Computed values

| crystal | symmetry | experiment | method | result |
|---|---|---|---|---|
| monoclinic InSnI2Br | Cm | - | HSE | density 4.407 g/cm³; mean distance to the nearest neighbour 3.048 Å; lattice constant a 15.20 Å; lattice constant b 4.590 Å; lattice constant c 12.98 Å; β of the conventional cell 109.2 ° |
| trigonal Ca2ZnO3 | P-3m1 | - | r²SCAN | density 4.372 g/cm³; mean distance to the nearest neighbour 2.284 Å; lattice constant a 3.284 Å; lattice constant c 7.870 Å; mean distance from the Zn site to its 6 nearest neighbours 2.220 Å |
| RuRh4Co5 | P4/mmm | - | r²SCAN | density 10.32 g/cm³; mean distance to the nearest neighbour 2.557 Å; lattice constant a 2.962 Å; lattice constant c 14.81 Å; mean distance from the Co site to its first shell of neighbours 2.656 Å |
| orthorhombic In3P2As | C222 | - | HSE | density 5.010 g/cm³; mean distance to the nearest neighbour 2.573 Å; lattice constant a 5.969 Å; lattice constant b 17.91 Å; lattice constant c 5.971 Å; mean distance from In to its 4 nearest neighbours 2.585 Å |
| rhombohedral SiSb2S4 | R-3m | - | r²SCAN+rVV10 | density 4.252 g/cm³; mean distance to the nearest neighbour 2.638 Å; lattice constant a 3.820 Å; lattice constant c 37.07 Å; mean distance from the S site to its first shell of neighbours 2.722 Å |
| K2RuO2Cl4 | I4/mmm | - | r²SCAN | density 2.763 g/cm³; mean distance to the nearest neighbour 2.370 Å; lattice constant a 7.070 Å; lattice constant c 8.491 Å; mean distance from K to its 12 nearest neighbours 3.373 Å |
| tetragonal SrPbS2 | P4/mmm | - | GGA-PBEsol | density 5.717 g/cm³; mean distance to the nearest neighbour 2.961 Å; lattice constant a 4.195 Å; lattice constant c 5.923 Å; mean distance from the Pb site to its 3 nearest neighbours 2.963 Å |
| orthorhombic MgAlAsO | Pca21 | - | r²SCAN | density 3.551 g/cm³; mean distance to the nearest neighbour 2.039 Å; lattice constant a 6.262 Å; lattice constant b 7.087 Å; lattice constant c 5.993 Å; mean distance from Al to its nearest neighbour 1.826 Å |
| orthorhombic Sr2OIBr | Ima2 | - | r²SCAN | density 4.371 g/cm³; mean distance to the nearest neighbour 2.723 Å; lattice constant a 6.371 Å; lattice constant b 12.51 Å; lattice constant c 7.592 Å; mean distance from I to its 10 nearest neighbours 3.694 Å |
| hexagonal Zr4AsC2S | P-6m2 | - | r²SCAN | density 6.435 g/cm³; mean distance to the nearest neighbour 2.439 Å; lattice constant a 3.453 Å; lattice constant c 12.39 Å; mean distance from the C site to its 6 nearest neighbours 2.348 Å |
| SrTiO3 | Imma | SrTiO3 (isometric, Pm-3m): density 5.13 g/cm³ (single crystal) | r²SCAN | density 5.113 g/cm³; mean distance to the nearest neighbour 2.093 Å; lattice constant a 5.523 Å; lattice constant b 7.805 Å; lattice constant c 5.530 Å; mean distance from Sr to its 5 nearest neighbours 2.688 Å |
| orthorhombic HfZrP2S2 | Imm2 | - | r²SCAN | density 6.115 g/cm³; mean distance to the nearest neighbour 2.473 Å; lattice constant a 3.561 Å; lattice constant b 4.895 Å; lattice constant c 12.33 Å; mean distance from the P site to its 6 nearest neighbours 2.662 Å |
| orthorhombic RbPSe3 | Immm | - | GGA-PBEsol | density 3.966 g/cm³; mean distance to the nearest neighbour 2.468 Å; lattice constant a 7.191 Å; lattice constant b 8.573 Å; lattice constant c 9.598 Å; mean distance from the Se site to its first shell of neighbours 2.228 Å |
| orthorhombic calcium metagermanate | Cmcm | CaGeO3 (perovskite, Pnma): density 5.17 g/cm³ | r²SCAN | density 5.142 g/cm³; mean distance to the nearest neighbour 1.997 Å; lattice constant a 2.921 Å; lattice constant b 9.981 Å; lattice constant c 7.121 Å; mean distance from the Ge site to its 6 nearest neighbours 1.927 Å |
| monoclinic ZnSnSSe | Cm | - | GGA-PBEsol | density 4.711 g/cm³; mean distance to the nearest neighbour 2.431 Å; lattice constant a 14.40 Å; lattice constant b 3.838 Å; lattice constant c 8.912 Å; β of the conventional cell 122.3 ° |
| orthorhombic Mo3Ge4Si2 | C222 | - | r²SCAN | density 8.103 g/cm³; mean distance to the nearest neighbour 2.591 Å; lattice constant a 4.722 Å; lattice constant b 8.212 Å; lattice constant c 6.707 Å; mean distance from the Mo site to its 10 nearest neighbours 2.688 Å |